Calculated properties

When an isolated slab with 6 metal-atom layers built from bulk P42/nmc HfO₂ in the (101) orientation (Miller indices referred to a 3.6 × 3.6 × 5.2 Å cell, clean surface) is calculated with one-shot HSE06 on r2SCAN+rVV10 orbitals and geometries (remark: not checked against measurements; the k-mesh can miss a band edge), the average ionization potential of the two surfaces is 7.91 eV, the electron affinity E_vac − EC (avg. of both sides) is 1.93 eV and the calculated energy band gap (counting any surface states) is 5.97 eV.
We ran HSE06 on r2SCAN geometries on an O atom (of a hydroxyl; neighbours In at 2.14 Å (which has 5 O), In at 2.16 Å (5 O), Zn at 2.26 Å (5 O); H at 0.984 Å; 0.98 Å from the defect) at interstitial H (charge +1; as a hydroxyl; nearest metals In at 2.6 Å, Zn at 2.6 Å, Ga at 2.7 Å, In at 2.8 Å and Zn at 2.8 Å) in low-density a-InGaZnO₄ (ρ = 5.24 g/cm³) (remark: such values missed their lab check; a learned potential made the glass) and found that its ¹⁷O quadrupole coupling C_Q (eQV_zz/h) is -5.06 MHz and its η (EFG) is 0.83.
We ran r2SCAN+rVV10 on the reaction O-Hf(C5H5)(NMe2)2* + OH → O-Hf(C5H5)(NMe2)(NMeCH2)* + H2O (hydrogen abstraction by a radical; following O-H* + HfCp(NMe2)3 → O-Hf(C5H5)(NMe2)2* + HNMe2; the grafted Hf is bonded to one O of the surface) on SiO₂(101) surface (α-cristobalite) bearing 4.9 OH/nm² as single silanols (in-plane supercell area 1.63 nm²) (remark: not checked against measurements) and found that its energy change on going from the separated reactants to the separated products is -1.24 eV and its reaction energy ΔE, separated reactants → separated products, at the most favorable site found is -1.30 eV.
When the reaction Si2H6(g) + H* → SiH3* + SiH4(g) (exchange with a surface group; the molecule's Si atom gives one of its own H atoms to the leaving group, and takes the surface's) at a surface Si atom that is rebonded to a step on H/Si(001)-(2×1) with rebonded SB-type steps (in-plane supercell area 4.73 nm²) is calculated with HSE06-D3(BJ)//r2SCAN+rVV10 (remark: not checked against measurements), the pre-reaction adsorption energy, negative when bound is -0.56 eV, the energy change on going from the separated reactants to the separated products is -0.38 eV, the energy of reaction from isolated reactants to adsorbed products, before any product desorbs is -0.67 eV and the ΔE_des of the gaseous product is 0.29 eV.
We ran r2SCAN with semicore states on a Ga atom (bonded to 4 O at 1.84 to 1.87 Å) (the higher in coupling of 2 such) in a-Ga-Zn-O (cation ratio Ga:Zn = 5:1) (pristine, quenched model 2) (remark: such values missed their lab check; a learned potential made the glass) and found that its C_Q (e²qQ/h) of ⁷¹Ga is 14.4 MHz.
When slip by 1/3[1-100] on (0001) in elemental ruthenium (Ru) in P6₃/mmc, #194 is calculated with r2SCAN (remark: not checked against measurements), the γ_usf with in-plane atomic positions held fixed and relaxation along the plane normal is 1026 mJ/m², the fractional slip displacement at the energy maximum, relaxed only along the plane normal is 0.56, the τ_max (relaxed only along the normal) is 19.09 GPa and the GSFE at full slip (normal relaxation only) is 675 mJ/m².
When a tungsten interstitial (Wᵢ) in sapphire (aluminium oxide) is calculated with HSE06, the W–O nearest-neighbour bond length for charge +6 is 1.77 Å, the W–O nearest-neighbour bond length for charge +2 is 2.07 Å, the W–O nearest-neighbour bond length for charge +1 is 2.12 Å, the W–O nearest-neighbour bond length for charge 0 is 2.18 Å and the W–O nearest-neighbour bond length for charge -2 is 2.17 Å.
We ran transition-state theory on rev-vdW-DF2//r2SCAN+rVV10 on the reaction MoOCl4 → MoCl4* + O* at a full inhibitor layer of aniline (bound by aniline → C6H6N* + ½ H2; 2.6 per nm²) on bare molybdenum(110) (lateral cell area 1.54 nm², under 10 Pa of gas) (remark: not checked against measurements; each molecule is taken to wait as the bound ion; from a constrained structure, not a true saddle; the adsorbed precursor is ionized, so this holds only at about one per cell; with estimated vibrations) and found that its Arrhenius activation energy Ea with the adsorbed state as initial state, T = 400 °C is 1.71 eV, its log10 of the first-order rate constant for reaction of the adsorbed species, in s⁻¹, at 400 °C is -0.6 and its log10(forward TOF / s⁻¹) at 400 °C, without the back reaction is -0.6.